Calculated properties

TASK gives C₂₀H₁₄S₂ in P2₁/c, #14 (at 2 GPa) a calculated smallest direct gap of 1.369 eV. AM05 gives Mg2HfGeO6 in R3 (R3 order with 23% unlike pairs) (remark: doubtful: it includes the strain energy of another functional's geometry) an energy relative to the R3 order with 46% unlike pairs of 57.88 meV/atom. MACE-MPA-0 (machine-learned potential) gives Ba3CaSn2O9 in P-3m1 a shear modulus (Hill average) of 48.84 GPa, a Young's modulus (Hill average) of 126.0 GPa, an elastic constant C11 of 159.3 GPa, an elastic constant C12 of 63.64 GPa, an elastic constant C13 of 74.54 GPa and an elastic constant C33 of 154.2 GPa. DFT-HSE06 predicts that HfZr2SiC4 in P3m1 (at 2.5 GPa) has a mean electron mass of 0.53 m_e.